With DFT (PBEsol), we obtain for Cu1 K1 Mg1 Se2 [P2/c] (on the lattice of KMgCuS2) a mean distance to the nearest neighbour of 2.489 Å and a mean distance from the Se site to its first shell of neighbours of 2.228 Å.
With DFT (PBEsol), we obtain for Bi2 Fe1 La6 [P-62m] (on the lattice of Y6FeBi2) a mean distance to the nearest neighbour of 3.037 Å and a mean distance from the La site to its first shell of neighbours of 3.338 Å.
With r2SCAN meta-GGA, we obtain for Cd1 Ga2 Ir2 [P4/mbm] (on the lattice of MgIr2Ga2) a mean distance to the nearest neighbour of 2.594 Å and a mean distance from the Cd site to its 14 nearest neighbours of 2.974 Å.
With r2SCAN meta-GGA, we obtain for Ga2 Hf1 Ru1 [Cmcm] (on the lattice of HfCoGa2) a mean distance to the nearest neighbour of 2.530 Å and a mean distance from the Ru site to its 9 nearest neighbours of 2.579 Å.
Calculations on Al1 O3 V1 [P63/mmc] (spins up-up-down-down) with DFT (PBEsol) yield a mean distance to the nearest neighbour of 1.889 Å.
With HSE06 hybrid DFT, we obtain for Ba1 Ca5 O6 [C2/m] (+3% biaxial strain in the (001) plane, other dimensions held) a mean distance to the nearest neighbour of 2.403 Å, a shortest distance from Ca to its first shell of neighbours of 2.350 Å and a longest distance from Ca to its first shell of neighbours of 2.589 Å.
Calculations on Ba1 Se3 Ti1 [P3m1] (+4.5% shear strain between [0001] and [11-20]) with DFT (PBEsol) yield a mean distance to the nearest neighbour of 2.677 Å, a shortest distance from Ba to its first shell of neighbours of 3.094 Å and a longest distance from Ba to its first shell of neighbours of 3.380 Å.
Calculations on Sc4TiCd5 [P4/mmm] (+1% biaxial strain in the (110) plane, other dimensions held) with DFT (PBEsol) yield a mean distance to the nearest neighbour of 2.985 Å, a shortest distance from Cd to its first shell of neighbours of 2.903 Å and a longest distance from Cd to its first shell of neighbours of 3.550 Å.
With HSE06 hybrid DFT, we obtain for Ba1 O3 Ti1 [Amm2] (+1.5% shear strain between [010] and [100]) a mean distance to the nearest neighbour of 2.047 Å, a shortest distance from Ba to its first shell of neighbours of 2.757 Å and a longest distance from Ba to its first shell of neighbours of 2.996 Å.
Calculations on Zr2Sn [P4/nmm] (on the lattice of Zr2Ge) with r2SCAN meta-GGA yield a mean distance to the nearest neighbour of 2.804 Å and a mean distance from the Sn site to its 9 nearest neighbours of 2.884 Å.
Calculations on wolframite-type GaTaO4 (+3% biaxial strain in the (001) plane, other dimensions held) with HSE06 hybrid DFT yield a mean distance to the nearest neighbour of 1.950 Å, a shortest distance from Ga to its first shell of neighbours of 1.991 Å and a longest distance from Ga to its first shell of neighbours of 2.130 Å.
Calculations on an ultrathin sheet of ordered TiSe0.75Te1.25 with r2SCAN meta-GGA yield a mean distance to the nearest neighbour of 2.638 Å, a height between the outermost atoms of 3.542 Å, a lattice constant a of 3.701 Å, a lattice constant b of 12.87 Å and a mean distance from the Ti site to its 6 nearest neighbours of 2.695 Å.
With DFT (PBEsol), we obtain for C2 Cr1 Hf4 Te1 [P-6m2] (on the lattice of Hf4AlC2Te) a mean distance to the nearest neighbour of 2.449 Å and a mean distance from the Cr site to its 12 nearest neighbours of 3.138 Å.
With DFT (PBEsol), we obtain for Mn2AlB2 MAB phase (+2% uniaxial strain along [001], other dimensions held) a mean distance to the nearest neighbour of 1.997 Å, a shortest distance from Mn to its first shell of neighbours of 2.126 Å and a longest distance from Mn to its first shell of neighbours of 2.165 Å.
Calculations on O2 Pb1 [I41/amd] (+3% biaxial strain in the (100) plane, other dimensions held) with r2SCAN meta-GGA yield a mean distance to the nearest neighbour of 2.186 Å, a shortest distance from O to its first shell of neighbours of 2.181 Å and a longest distance from O to its first shell of neighbours of 2.244 Å.
Calculations on GaSb3S3Te3 [Pm] (-1.5% uniaxial strain along [010], other dimensions held) with r²SCAN+D3(BJ) yield a mean distance to the nearest neighbour of 2.678 Å, a shortest distance from Te to its first shell of neighbours of 2.671 Å and a longest distance from Te to its first shell of neighbours of 3.469 Å.